DFT results

alpha-NaAlO2 by LDA -> wavenumber of the lowest-lying optical phonon at the Brillouin zone centre (negative if imaginary) 211.9 1/cm, direction-averaged optical dielectric constant 2.944, isotropically averaged refractive index n(λ → ∞) 1.716, double refraction (ne − no) -0.058 [observed: NaAlO2 (Pna21): refractive index = 1.566 (at 589 nm)]